Computed values

glassy HfSiO4, reaction Si-O + NH3 → Si-NH2 + H-O of one molecule with one Si-O bond, single Si–O bond (1.59 Å) selected for a low-lying transition state, with the Si under attack coordinated by 4 O and the leaving O coordinated by 1 Si + 1 Hf, angle to the bond 117°, product state / r²SCAN+rVV10 (remark: a learned potential made the glass; other bonds change too; the attacked bond doesn't fully break) / Si–O distance for the scissile bond (attacked to departing atom) 1.72 Å / interatomic distance from the attacked Si center to the N of the reacting molecule 1.93 Å / d(N_molecule–H_transferred) 2.47 Å / d(O_leaving–H_transferred) 0.98 Å
Si40O70 model of amorphous SiOₓ with x = 1.75, reaction Si-O + H2 → Si-H + H-O of one molecule with one Si-O bond, at one 1.65 Å bond picked for a low transition state, with the attacked Si bonded to 2 O and 2 Si, and the leaving O to 2 Si at an angle of 146° to the bond, in the product / r²SCAN+rVV10 (remark: the glass is a bond-switching model) / Si–O distance for the scissile bond (attacked to departing atom) 3.46 Å / separation between the Si under attack and the incoming molecule's attacking H 1.47 Å / distance of the transferred hydrogen from the incoming molecule's attacking hydrogen 1.94 Å / d(O_leaving–H_transferred) 0.96 Å
glassy Zn2SiO4, reaction Si-O + NH3 → Si-NH2 + H-O of one molecule with one Si-O bond, one 1.6 Å Si–O bond chosen for a low transition state, attacked Si bonded to 4 O, leaving O bonded to 1 Si and 1 Zn at 109° to the bond, with the molecule alongside before reaction / r²SCAN+rVV10 (remark: a learned potential made the glass; other bonds change too) / Si–O distance for the scissile bond (attacked to departing atom) 1.63 Å / interatomic distance from the attacked Si center to the N of the reacting molecule 3.21 Å / d(N_molecule–H_transferred) 1.03 Å / d(O_leaving–H_transferred) 1.75 Å
amorphous Si36F8O68 representing fluorosilicate glass (SiOF) with 7 at.% F, reaction Si-O + H2S → Si-SH + H-O of one molecule with one Si-O bond, at one 1.59 Å bond picked as typical, with the attacked Si bonded to 1 F and 3 O, and the leaving O to 2 Si at an angle of 153° to the bond, at the transition state / r²SCAN+rVV10 (remark: the glass is a bond-switching model; the attacked bond doesn't fully break) / Si–O distance for the scissile bond (attacked to departing atom) 1.79 Å / interatomic distance from the attacked Si center to the S of the reacting molecule 2.34 Å / d(S_molecule–H_transferred) 1.98 Å / d(O_leaving–H_transferred) 1.05 Å
amorphous SiOₓ with x = 1.5 (modelled as Si44O66), reaction Si-O + H2 → Si-H + H-O of one molecule with one Si-O bond, at one 1.63 Å bond picked as typical, with the attacked Si bonded to 3 O and 1 Si, and the leaving O to 2 Si at an angle of 146° to the bond, with the molecule beside it, before it reacts / r²SCAN+rVV10 (remark: the glass is a bond-switching model) / Si–O distance for the scissile bond (attacked to departing atom) 1.63 Å / separation between the Si under attack and the incoming molecule's attacking H 4.10 Å / distance of the transferred hydrogen from the incoming molecule's attacking hydrogen 0.74 Å / d(O_leaving–H_transferred) 2.48 Å
BPSG dielectric containing three boron and two phosphorus atoms per 14 silicon atoms (represented by Si28B6P4O75), reaction Si-O + HBr → Si-Br + H-O of one molecule with one Si-O bond, activated complex for one scissile bond (1.62 Å, chosen for a low TS), attacked Si center bound to 4 O, leaving-group O to 2 Si at 137° to the scissile bond / r²SCAN+rVV10 (remark: the glass is a bond-switching model) / Si–O distance for the scissile bond (attacked to departing atom) 2.03 Å / interatomic distance from the attacked Si center to the Br of the reacting molecule 2.35 Å / d(Br_molecule–H_transferred) 2.24 Å / d(O_leaving–H_transferred) 0.98 Å